formula & space group & system & method & remark & quadrupole coupling eQVzz/h of ⁶⁹Ga [MHz] & net spin on the atom (in its Voronoi cell) [electrons] \\
\hline
β-Ga₂O₃ & C2/m, monoclinic & Li substitutional on Ga (Li_Ga), charge -1, spin 1/2, on the Ga site with 4 O at a mean 1.84 Å, about Cs symmetry, nucleus: Ga with 6 O at 1.84 to 2.13 Å, 4.3 Å from the atom with the most spin, mean of 2 alike & PBEsol on HSE06 geometries & - & -23.7 & 0.000 \\
GaN & - & Ir interstitial (Irᵢ), charge +2, spin 1/2, about Cs symmetry, nucleus: Ga with 4 N at 1.95 to 1.97 Å, 3.64 Å from the atom with the most spin & r2SCAN on HSE06 geometries & this charge is never the stable one & -6.77 & 0.000 \\